Crystal & Case & Theory & Remark & Interatomic potential at 0.7 Å [eV] & Interatomic potential at 0.8 Å [eV] & Interatomic potential at 0.9 Å [eV] \\
\hline
pair of neutral Ar and Pt atoms in vacuum & lowest-energy state found, with respect to the isolated atoms & scalar-relativistic Hartree-Fock & not checked against measurements & 641.7 & 384.1 & 233.7 \\